compound	system	theory	remark	result
Si(100)-(2×1) with Cl-Si-Si-Cl surface dimers (one Cl per dimer atom)	reaction Cl* + SiH4 → H* + SiH3Cl, in-plane cell area 1.18 nm²	ωB97M-V//r²SCAN+rVV10	not checked against measurements	reaction energy (from the separated reactants to the separated products) -0.02 eV
the reaction CH3OH* → CH2OH* + H* on Ru(10-11)	-	r²SCAN+rVV10//rev-vdW-DF2	not checked against measurements	reaction energy (each species adsorbed separately) -0.60 eV
a-Al2O3 slab with 7.2 surface OH per nm²	reaction O-H* + PCl3 → O-PCl2* + HCl, in-plane cell area 1.11 nm²	optB88-vdW//r²SCAN+rVV10	not checked against measurements; one patch of a glass that a learned potential made; other bonds change too; the slab has a lower form	reaction energy (from the separated reactants to the adsorbed products) -1.69 eV; reaction energy (from the separated reactants to the separated products) -1.18 eV; desorption energy of the gaseous product 0.52 eV
disordered RuO2 layer on Ru(0001), with 3.8 OH per nm² (a model of ruthenium's native oxide)	reaction BuPO3H2 → O2P(OH)Bu* + H* (by O-H scission; BuPO3H2 = butylphosphonic acid), 1.57 nm² cell	r²SCAN+rVV10	not checked against measurements; one patch of a glass that a learned potential made	reaction energy (from the separated reactants to the adsorbed products) -2.13 eV